First-principles data

We ran r²SCAN on Na2BaSnO4 (I-42m) and found that its average ε∞ is 3.269, its long-wavelength index of refraction (isotropic average) is 1.808 and its Δn (ne − no) is 0.015.